First-principles data

Crystal & Space group & System & Functional & Remark & Lattice thermal conductivity at 300 K for a defect concentration of 1 × 10¹⁷ cm⁻³ [W/(m K)] & κ$_L$ at 300 K with 1 × 10¹⁸ defects/cm³ [W/(m K)] & κ$_L$ at 300 K with 1 × 10¹⁹ defects/cm³ [W/(m K)] & κ$_L$ at 300 K with 1 × 10²⁰ defects/cm³ [W/(m K)] & k$_L$ (300 K, defect conc. 1e21 cm⁻³) [W/(m K)] \\
\hline
3C-SiC & F-43m & point defect F$_{i}$, charge state +1, free-carrier scattering neglected & r2SCAN + T-matrix and Boltzmann transport & this method missed its lab check on dopants that give free carriers; the defect's scattering is probably a little low; may not be converged in the phonon mesh; rough, as an atom is too loosely held to be harmonic & 504 & 499 & 456 & 308 & 143 \\